* hexagonal intermetallic CoCuIn$_2$ (space group P6/mmm, hexagonal): r2SCAN meta-GGA density of states within about 0.4 eV of the Fermi level 0.360 states/eV per atom, spin polarisation near the Fermi level -25.31 %, largest spin moment on one atom 1.646 μB
* CaAuBiSe3 (space group P21/m), (010) surface, 8.1 Å film: GGA-PBEsol ionization potential 5.02 eV
* Ge2Te3 (space group P-31m), sheet, 4 layers: MS0 density of states within about 0.2 eV of the Fermi level 0.375 states/eV per atom
* Hf2Zr2C3 (space group P-1), (001) surface, 5.6 Å film: HSE06 hybrid DFT density of states within about 0.2 eV of the Fermi level 0.480 states/eV per atom
* orthorhombic strontium molybdenum aluminum oxide (Sr$_4$MoAlO$_8$) (space group Cmmm, orthorhombic), $\mathrm{Al_{i}}^{0}$ center, 28-site supercell: MGGAC (remark: doubtful: differences from other cells or methods may come from unequal k-meshes, smearings or other settings) largest spin moment on one atom 2.009 μB
* tetragonal yttrium niobium selenide (YNbSe$_4$) (space group I4$_1$/a, tetragonal): revTPSS volume 26.3 Å³ per atom
* orthorhombic intermetallic Ti$_3$Ru (010) (space group Cmcm, orthorhombic), 17.7 Å thick film: r²SCAN+rVV10+SOC calculated band gap 0.00 eV
* orthorhombic intermetallic LaPtAl (space group Pnma, orthorhombic): MS-PBEl density of states within about 0.4 eV of the Fermi level 0.544 states/eV per atom